[MS-PBEl] Ti2GeN in P63/mmc: average volume per atom = 12.8 A^3/atom
[DFT (r2SCAN)] tetragonal B2 Co1 La1 Ru1 in I-4m2: average volume per atom = 14.6 A^3/atom